Computed values

crystal, space group, case, theory, remark, result
SrAg2SiTe4, I222, -, DFT (PBEsol), -, average volume per atom 29.2 Å3/atom
Sr2SeH2, I4/mmm, -, HSE06 hybrid DFT, -, formation energy from the elements -1.22 eV per atom
intermetallic TaNbNi, P4/nmm, -, DFT (PBEsol), -, lattice constant a 3.193 angstrom; c lattice constant 8.938 angstrom; volumetric mass density 12.12 g/cm3; mean distance to the closest neighbouring atom 2.651 angstrom; average distance from Ni to its 14 nearest neighbors 2.801 angstrom
CaCdF4 (calcium cadmium fluoride), P4/mmm, -, LDA (VWN), doubtful: it includes the strain energy of another functional's geometry, "energy of mixing ΔE_mix (reference states: CaF2 and CdF2, both in space group Fm-3m) 3.554 meV atom⁻¹"
TaRuCo, P63/mmc, -, DFT (PBEsol), -, "near-Fermi-level density of states (DOS, window half-width ≈ 0.2 eV) 0.657 states/eV per atom; G_Hill 113.9 GPa; E_VRH 301.3 GPa; second-order elastic constant C11 488.1 GPa; second-order elastic constant C12 206.4 GPa; second-order elastic constant C13 165.4 GPa"
intermetallic Rh2Ni3, Immm, (100)-plane biaxial strain: -0.5%, HSE03, -, net magnetic moment μ 1.06 Bohr magnetons per atom
NiPd3Zn4As4 (nickel palladium zinc arsenide), P-43m, -, HSE06 hybrid DFT, -, "near-Fermi-level density of states (DOS, window half-width ≈ 0.4 eV) 0.260 states/eV per atom; highest phonon frequency at q = 0 for the cell used in the calculation 230.4 cm-1"
intermetallic Mg2LaAg, F-43m, -, PET-OMAD-S (machine-learned potential), -, bulk modulus B 42 GPa
Rh2PdSi2 (rhodium palladium silicide), P4/mbm, -, HISS, -, average volume per atom 13.1 Å3/atom
GaBP2, R3m, (0001)-plane biaxial strain: +2%, r2SCAN meta-GGA, -, strain along the (0001) plane normal -0.635 %
lithium niobate-type magnesium titanate, -, -, SG4, -, electron band mass 1.90 m_0
intermetallic FeNi2Cu, P4/mmm, -, r2SCAN meta-GGA, without LO-TO splitting, highest-frequency Γ mode without LO–TO splitting 293 cm-1